Computed values

Calculations on Ti3Br2Cl4 (P1) with RPA@r2SCAN yield a formation enthalpy of -1.59 eV/atom.

Calculations on InRh3Mg2 (P4/mmm) with HSE06 (remark: doubtful: it includes the strain energy of another functional's geometry) yield a formation enthalpy of -0.67 eV/atom.

With HSE06, we obtain for BiAuPtBaSb (P2_1/m) (remark: doubtful: it includes the strain energy of another functional's geometry) a formation enthalpy of -0.78 eV/atom.

Calculations on Bi3SbO2S4 (Cm) with PBEsol yield a formation enthalpy of -0.65 eV/atom.

Calculations on Zn2Pt7 (P-31m) with SOGGA11 yield a formation enthalpy of -0.28 eV/atom.

Calculations on Co3Cu4 (R3) with MACE-MPA-0 (machine-learned potential) yield a formation enthalpy of 0.14 eV/atom.

With rev-vdW-DF2, we obtain for Sn2TiS2Se4 (C2/m) a formation enthalpy of -0.61 eV/atom.

Calculations on In2Ge2O7 (Fd-3m) with PBEsol yield a formation enthalpy of -1.75 eV/atom.

With SOGGA, we obtain for AlAgAu2 (P4/mmm) (remark: doubtful: it includes the strain energy of another functional's geometry) a formation enthalpy of -0.25 eV/atom.

With MACE-MPA-0 (machine-learned potential), we obtain for SrTcO3 (C2/m) a formation enthalpy of -2.23 eV/atom.

Calculations on Zn4SeSTe2 (I-4) with r2SCAN yield a formation enthalpy of -0.72 eV/atom.

With MS-PBEl, we obtain for Sc2Ti2SiGe (Imma) (remark: doubtful: it includes the strain energy of another functional's geometry) a formation enthalpy of -0.71 eV/atom.

With SevenNet-l3i5 (machine-learned potential), we obtain for Hf7ZrC4S2O2 (Pm) a formation enthalpy of -1.54 eV/atom.

With PBEsol, we obtain for Ru5V4Zr (P4/mmm) a formation enthalpy of -0.29 eV/atom.

With HSE06, we obtain for AlMn2Si (I4/mmm) (remark: doubtful: it includes the strain energy of another functional's geometry) a formation enthalpy of 0.03 eV/atom.

Calculations on MnLa2KO5 (Immm) with r2SCAN yield a formation enthalpy of -2.89 eV/atom.